Computed values

We ran optB88-vdW//rev-vdW-DF2 on the reaction AlH(CH3)2Cl* → Al(CH3)2Cl* + H* on Al/Ir-terminated IrAl(110) (remark: the same calculation in rev-vdW-DF2 missed its lab check; a bond is so stretched that an adsorbate may be little more than its pieces) and found that its activation energy from the adsorbed reactant is 0.15 eV.

We ran rev-vdW-DF2 on Rh(C2H4) adsorption on Si-terminated MnP-type RhSi(011), axes ordered b < a < c (remark: this method missed its lab check) and found that its formation energy E_f with respect to solid rhodium and gaseous CH4 and H2 is 1.46 eV.